With WC, we obtain for α-Ti₃AlC₂ (+1.5% [0001] uniaxial strain) a density of states within about 0.4 eV of the Fermi level of 0.334 states/eV per atom, an energy relative to the unstrained cell of 2.501 meV/atom and a uniaxial stress, positive in tension of 4.157 GPa.
With LDA, we obtain for ordered GeS₀.₈Se₁.₂ in #164 ((0001) plane strained biaxially by +1.2%) a density of states within about 0.4 eV of the Fermi level of 0.255 states/eV per atom, an energy relative to the unstrained cell of 2.618 meV/atom and a mean in-plane stress, positive in tension of 1.689 GPa.
Calculations on ordered PtS₀.₇₅Se₁.₂₅ in #156 (P3m1 site ordering, fraction of unlike pairs = 12%) with rev-vdW-DF2 yield a density of states within about 0.4 eV of the Fermi level of 0.256 states/eV per atom and an energy relative to the P3m1 order with 25% unlike pairs of 2.094 meV/atom.
Calculations on Ti₈Mo₄CN₃ in #164 (under an applied pressure of 4 GPa) with revPBE yield a density of states within about 0.4 eV of the Fermi level of 0.871 states/eV per atom.
With PBEsol, we obtain for ZrTi₂FeNi₂ in #11 ((001) plane strained biaxially by +1%) a density of states within about 0.4 eV of the Fermi level of 0.781 states/eV per atom, an energy relative to the unstrained cell of 1.867 meV/atom and a mean in-plane stress, positive in tension of 2.169 GPa.
With PBE, we obtain for ordered CuS₀.₅Se₀.₅ in #187 (under an applied pressure of 6 GPa) a density of states within about 0.4 eV of the Fermi level of 0.324 states/eV per atom.
With PBE+D3(BJ), we obtain for Mo₂Ta₂S₇Se in #156 a density of states within about 0.4 eV of the Fermi level of 0.334 states/eV per atom.
Calculations on W₃TaS₄Se₄ in #156 with GFN1-xTB (tight binding) yield a density of states within about 0.4 eV of the Fermi level of 0.280 states/eV per atom.